Computed values

Calculations on gray selenium (Se) ([0001] axis strained uniaxially by -2%) with r2SCAN+rVV10 (remark: doubtful: it relaxed to a cell whose proportions differ from the given one's by over 8%) yield a strain energy of 1.902 meV/atom and an applied uniaxial stress (σ > 0 for tension) of -1.181 GPa.
Calculations on Ti2ZrSr3O9 [P4/mmm, tetragonal] (+1.5% equibiaxial strain in (001)) with rigid-ion Morse (force field) yield a strain energy of 5.826 meV/atom and an avg. in-plane stress (+ = tension) of 4.658 GPa.
Calculations on InSc2YN4 [I4/mmm, tetragonal] ([110] axis strained uniaxially by -1.6%) with SevenNet-0 (machine-learned potential) yield a strain energy of 2.567 meV/atom and an applied uniaxial stress (σ > 0 for tension) of -4.002 GPa.
With MACE-MPA-0 (machine-learned potential), we obtain for AlKTe2 [I4/mcm, tetragonal] ((001) biaxial strain, ε_∥ = +2%, ε_⊥ = 0) a strain energy of 2.745 meV/atom and an avg. in-plane stress (+ = tension) of 0.625 GPa.
With Stillinger-Weber (force field), we obtain for ZnS [P63mc] (-0.8% biaxial strain in the (11-20) plane) a strain energy of 0.802 meV/atom and an avg. in-plane stress (+ = tension) of -0.821 GPa.
With PET-MAD-S 1.6 (machine-learned potential), we obtain for MoWN2 [Pmm2, orthorhombic] ([010], [100] shear strain component = +6.75%) a strain energy of 13.93 meV/atom and a shear stress of 6.944 GPa.
Calculations on MoWO6 [P4mm, tetragonal] ((001) biaxial strain, ε_∥ = +2%, ε_⊥ = 0) with DFT-PBEsol yield a strain energy of 15.96 meV/atom and an avg. in-plane stress (+ = tension) of 9.170 GPa.
Calculations on Mg2Zn3O5 [Cm] (+1.5% uniaxial strain along [100], other dimensions held) with rigid-ion Morse (force field) yield a strain energy of 1.815 meV/atom and an applied uniaxial stress (σ > 0 for tension) of 3.269 GPa.
With DFT-PBEsol, we obtain for Ga3In2AlAs6 [P31m, trigonal] ([11-20], [0001] shear strain component = +3%) a strain energy of 1.887 meV/atom and a shear stress of 0.822 GPa.
With rVV10, we obtain for BiSbAs2O8 [Pm, monoclinic] ([001] axis strained uniaxially by +3%) a strain energy of 1.919 meV/atom and an applied uniaxial stress (σ > 0 for tension) of 1.341 GPa.
Calculations on NbVN2 [P-6] (-1.5% biaxial strain in the (0001) plane) with PET-OMat-S (machine-learned potential) yield a strain energy of 10.21 meV/atom and an avg. in-plane stress (+ = tension) of -11.36 GPa.
Calculations on Mo3SnS5Se3 [P3m1] (-2% uniaxial strain along [11-20]) with PBE+D3(BJ) yield a strain energy of 4.524 meV/atom and an applied uniaxial stress (σ > 0 for tension) of -3.724 GPa.
Calculations on Cs2AgBiBr6 [P4/mmm] (+3% uniaxial strain along [100]) with DFT-PBEsol yield a strain energy of 3.782 meV/atom and an applied uniaxial stress (σ > 0 for tension) of 1.183 GPa.
Calculations on SiGe3O8 [Immm, orthorhombic] (+1.5% equibiaxial strain in (001)) with rigid-ion Morse (force field) yield a strain energy of 8.215 meV/atom and an avg. in-plane stress (+ = tension) of 9.309 GPa.
With DFT-PBE, we obtain for LaH2F [P6/mmm] (+1% uniaxial strain along [11-20]) a strain energy of 0.510 meV/atom and an applied uniaxial stress (σ > 0 for tension) of 0.887 GPa.
With SevenNet-0 (machine-learned potential), we obtain for Zn4MgO5 [R3m, rhombohedral] ((0001) biaxial strain, ε_∥ = +1%, ε_⊥ = 0) a strain energy of 2.249 meV/atom and an avg. in-plane stress (+ = tension) of 2.856 GPa.
Calculations on RuHfSr2O6 [P4/mmm, tetragonal] ((100) biaxial strain, ε_∥ = -2.4%, ε_⊥ = 0) with SevenNet-0 (machine-learned potential) yield a strain energy of 17.95 meV/atom and an avg. in-plane stress (+ = tension) of -9.476 GPa.
With MACE-MPA-0 (machine-learned potential), we obtain for Si2GeSn [Cm, monoclinic] (+1% strain along the [100] axis, no transverse cell relaxation) a strain energy of 0.764 meV/atom and an applied uniaxial stress (σ > 0 for tension) of 1.002 GPa.
Calculations on Si2GeO6 [C2, monoclinic] (+1.2% equibiaxial strain in (001)) with SevenNet-0 (machine-learned potential) yield a strain energy of 0.862 meV/atom and an avg. in-plane stress (+ = tension) of 0.828 GPa.
With MACE-MPA-0 (machine-learned potential), we obtain for Ni2PtPdO4 [C2/m, monoclinic] (+2.4% equibiaxial strain in (100)) a strain energy of 7.649 meV/atom and an avg. in-plane stress (+ = tension) of 4.434 GPa.
With GFN1-xTB (tight binding), we obtain for Ga4ZnMgO8 [F-43m, cubic] (+1.2% equibiaxial strain in (110)) a strain energy of 1.740 meV/atom and an avg. in-plane stress (+ = tension) of 2.006 GPa.
With PET-MAD-S 1.6 (machine-learned potential), we obtain for a two-dimensional (2D) nanosheet of Sb2S3 (antimony trisulfide) (uniaxial strain ε_xx = +1.2%, x ∥ shortest lattice vector) a strain energy of 0.608 meV/atom and a uniaxial stress as force per unit width (positive for tension) of 0.606 N/m.
Calculations on KHF2 (potassium bifluoride) [I4/mcm, tetragonal] (-1.2% equibiaxial strain in (110)) with DFT-PBE yield a strain energy of 0.751 meV/atom and an avg. in-plane stress (+ = tension) of -0.720 GPa.
Calculations on Cu (copper) (+3% strain along the [111] axis, no transverse cell relaxation) with EAM (force field) yield a strain energy of 7.996 meV/atom and an applied uniaxial stress (σ > 0 for tension) of 6.980 GPa.